{"compound": "bare W(110) versus AlN(0001), with NH2 on three in four of the top Al atoms and NH3 on the rest", "system": "initial uptake of tetrakis(dimethylamido)hafnium after the inhibitor trimethoxy(propyl)silane (100 Pa; a full layer wherever it stays), precursor at 10 Pa", "method": "transition-state theory on rev-vdW-DF2//r2SCAN+rVV10 (no better than guessing on published processes)", "remark": "this method missed its lab check on sticking probabilities; first steps on ideal surfaces, not a film's selectivity; this approach missed its lab check on selectivity", "log10 of the uptake rate on W(110) over that on AlN (150 °C)": -7.4}